First-principles data

When ZrV3C4 (Pm-3m, #221) (on the lattice of TaV3C4) is calculated with WC, the DOS near E_F (about ±0.2 eV) is 0.517 states/eV per atom. We ran r2SCAN+rVV10 on CaAuC2 (Amm2) (on the lattice of CaNiC2) and found that its DOS near E_F (about ±0.2 eV) is 0.177 states/eV per atom and its ⟨v_F⟩ is 6.052 10⁵ m/s. When CaNi2Si2N (I4/mmm, #139) is calculated with MS2, the DOS near E_F (about ±0.2 eV) is 0.310 states/eV per atom. When VNi5 (F-43m, #216) is calculated with r²SCAN, the DOS near E_F (about ±0.2 eV) is 0.768 states/eV per atom. We ran GGA-PBEsol on IrCuZnAl (I-4m2, #119) and found that its DOS near E_F (about ±0.2 eV) is 0.307 states/eV per atom, its ⟨v_F⟩ is 7.329 10⁵ m/s, its G_VRH is 63.66 GPa, its Young's modulus (Voigt–Reuss–Hill average) is 171.6 GPa, its elastic tensor component C11 is 245.1 GPa and its elastic tensor component C12 is 136.8 GPa. When ScPdCuSn (F-43m, #216) is calculated with GGA-PBEsol, the DOS near E_F (about ±0.2 eV) is 0.365 states/eV per atom, the ⟨v_F⟩ is 5.388 10⁵ m/s, the G_VRH is 32.23 GPa, the Young's modulus (Voigt–Reuss–Hill average) is 89.19 GPa, the elastic tensor component C11 is 140.7 GPa and the elastic tensor component C12 is 121.2 GPa. We ran GGA-PBEsol on HfW2N2 (Immm, #71) and found that its DOS near E_F (about ±0.2 eV) is 0.397 states/eV per atom, its G_VRH is 132.5 GPa, its Young's modulus (Voigt–Reuss–Hill average) is 350.0 GPa, its free-carrier plasma energy averaged over all directions is 4.421 eV, its ρ_0λ averaged over transport directions is 12.71 10⁻¹⁶ Ω m² and its ν_H is 0.321. When CrB-type vanadium monoboride is calculated with r²SCAN, the DOS near E_F (about ±0.2 eV) is 0.282 states/eV per atom, the ⟨v_F⟩ is 4.151 10⁵ m/s, the G_VRH is 246.1 GPa, the Young's modulus (Voigt–Reuss–Hill average) is 574.1 GPa, the ν_H is 0.166 and the speed of sound (longitudinal, polycrystalline) is 10.38 km s⁻¹. When RbLiZnF6 (P312, #149) (-0.75% uniaxial strain along [0001]) is calculated with LDA (remark: doubtful: the average over energy may be far from the value at the Fermi level itself, and can even change the other way), the DOS near E_F (about ±0.2 eV) is 1.234 states/eV per atom. We ran GGA-PBEsol on Ta8Al (I4/mmm) (-1% biaxial strain in the (001) plane) and found that its DOS near E_F (about ±0.2 eV) is 1.024 states/eV per atom, its E(ε) − E(0) is 2.055 meV/atom and its average in-plane stress (tensile positive) is -2.094 GPa. We ran LDA on Y2C electride (R-3m) (+3% shear strain between [11-20] and [1-100]) and found that its DOS near E_F (about ±0.2 eV) is 0.951 states/eV per atom and its ⟨v_F⟩ is 2.216 10⁵ m/s. When Ti3Ir2NiGa3 (P-62m, #189) is calculated with r2SCAN+rVV10, the DOS near E_F (about ±0.2 eV) is 0.209 states/eV per atom. When BaZnGa (C2/m, #12) is calculated with HISS (remark: doubtful: it relaxed to a cell whose proportions differ from the given one's by over 8%), the DOS near E_F (about ±0.2 eV) is 0.528 states/eV per atom. When MnCo2Al (Fm-3m) is calculated with r2SCAN+rVV10, the DOS near E_F (about ±0.2 eV) is 0.554 states/eV per atom, the ⟨v_F⟩ is 1.893 10⁵ m/s, the spin polarisation in the vicinity of the Fermi level is 34.38 % and the highest spin magnetic moment among all atomic sites is 2.894 Bohr magnetons. We ran r²SCAN on AgIn2Sn (P4mm, #99) and found that its DOS near E_F (about ±0.2 eV) is 0.363 states/eV per atom. When HfIrRh2 (P4/mmm, #123) is calculated with vdW-DF3-opt2 (remark: doubtful: the average over energy may be far from the value at the Fermi level itself, and can even change the other way), the DOS near E_F (about ±0.2 eV) is 0.844 states/eV per atom. We ran r2SCAN+SOC on TiCoAg (I4mm, #107) and found that its DOS near E_F (about ±0.2 eV) is 0.535 states/eV per atom. When Sc4CSeS2 (P2/m, #10) is calculated with LDA, the DOS near E_F (about ±0.2 eV) is 0.350 states/eV per atom. When RuAg4 (R-3m, #166) is calculated with LDA, the DOS near E_F (about ±0.2 eV) is 0.830 states/eV per atom and the highest spin magnetic moment among all atomic sites is 0.000 Bohr magnetons. We ran r²SCAN on MgCuZn2 (I4/mmm, #139) and found that its DOS near E_F (about ±0.2 eV) is 0.227 states/eV per atom, its ⟨v_F⟩ is 11.13 10⁵ m/s, its free-carrier plasma energy averaged over all directions is 7.732 eV, its bare in-plane plasma frequency ω_p,ab is 8.165 eV, its free-carrier plasma energy in the c direction is 6.785 eV and its ρ_0λ averaged over transport directions is 10.31 10⁻¹⁶ Ω m². When TaVPt6 (Cmmm, #65) (+2.4% biaxial strain in the (001) plane, other dimensions held) is calculated with HSE12s, the DOS near E_F (about ±0.2 eV) is 0.441 states/eV per atom, the spin polarisation in the vicinity of the Fermi level is 14.40 %, the highest spin magnetic moment among all atomic sites is 1.953 Bohr magnetons, the E(ε) − E(0) is 62.73 meV/atom and the average in-plane stress (tensile positive) is 12.75 GPa. We ran r2SCAN+SOC on K2NaZnF6 (Fm-3m, #225) (remark: doubtful: the average over energy may be far from the value at the Fermi level itself, and can even change the other way) and found that its DOS near E_F (about ±0.2 eV) is 0.842 states/eV per atom. We ran r²SCAN on Sc4OSe3 (Cmmm, #65) (remark: doubtful: the average over energy may be far from the value at the Fermi level itself, and can even change the other way) and found that its DOS near E_F (about ±0.2 eV) is 0.411 states/eV per atom. We ran LDA on α-thallium metal and found that its DOS near E_F (about ±0.2 eV) is 0.393 states/eV per atom and its ⟨v_F⟩ is 12.06 10⁵ m/s.